Calculated properties

1. Ta17Zn5 (P2/m): r2SCAN total magnetic moment per atom 0.00 μB per atom
2. PtCa (P213, cubic): r2SCAN total magnetic moment per atom 0.00 μB per atom
3. HgCuYCaO4 (P2/m, monoclinic): HSE06 total magnetic moment per atom 0.00 μB per atom
4. WTiIn2B4O6N4 (P312, trigonal): r2SCAN total magnetic moment per atom 0.00 μB per atom
5. Be3Cd4MgTe8 (P-4, tetragonal): r2SCAN+rVV10 total magnetic moment per atom 0.00 μB per atom
6. CuMgP (F-43m, cubic): r2SCAN+rVV10 total magnetic moment per atom 0.00 μB per atom
7. Sc37Si30S7 (Cmm2, orthorhombic): r2SCAN total magnetic moment per atom 0.00 μB per atom
8. ordered LiMg0.3Zn0.7N (C222, orthorhombic): r2SCAN total magnetic moment per atom 0.00 μB per atom